First-principles data

Q: What does HSE06+D3 give for Ag2RhSiSe5 in P21/m?
A: The net magnetization is 0.0 μ_B/atom.

Task: estimate the r2SCAN+rVV10 result for a (101)-oriented surface of Cs4K4CrO5(N3)3F in P1 (no spin) (remark: perhaps lowered by a distortion).
Answer: surface energy σ 0.3 J/m²

Q: What does r2SCAN+U+rVV10 give for Bi2Co2O5 in Ima2?
A: The net magnetization is 0.0 μ_B/atom.

Task: estimate the r2SCAN result for a (011)-oriented surface of GaTi2SbO8 in P21/c.
Answer: surface energy σ 1.2 J/m²

Q: What does diffusion Monte Carlo on cohesion (with LDA's fixed nodes, against r2SCAN+rVV10) give for BeAs2O6 in C2?
A: The cohesive energy correction ΔE_coh from diffusion quantum Monte Carlo is -0.10 eV/atom.

Q: What does r2SCAN give for LiV3Se4 in P-43m?
A: The modulus of rigidity (G) is 11 GPa and the elastic modulus is 31 GPa.

Task: estimate the r2SCAN+rVV10 result for PdIn2Se4 in Imma.
Answer: calculated density 6.29 g/cm³, energy relative to competing phases 55 meV per atom, atomisation energy per atom 3.47 eV/atom and N(EF) 0.24 per eV per atom

Task: estimate the r2SCAN result for KTlBiF6 in P3.
Answer: enthalpy of formation -2.5 eV/atom

Q: What does r2SCAN+rVV10 give for Zn2Nb2Te5 in P1?
A: The enthalpy of formation is -0.5 eV/atom.

Task: estimate the r2SCAN result for silver perrhenate in F-43m.
Answer: calculated density 3.00 g/cm³, energy relative to competing phases 86 meV per atom and atomisation energy per atom 4.96 eV/atom
Experimentally, AgReO4 (I41/a) has a density of 7.05 g/cm³ (298 K).

Task: estimate the r2SCAN+DMFT at 600 K with a fixed double counting, paramagnetic result for Fe3CoN in P4/mmm (double counting: fixed, bands: r2scan, kelvin: 600).
Answer: calculated paramagnetic-phase band gap from dynamical mean-field theory 0.0 eV, largest long-lived local moment along one axis in paramagnetic DMFT 2.67 Bohr magnetons and maximum root-mean-square z component of the instantaneous local moment in DMFT 2.86 Bohr magnetons

Task: estimate the r2SCAN result for RbB2F7 in C2.
Answer: net magnetization 0.0 μ_B/atom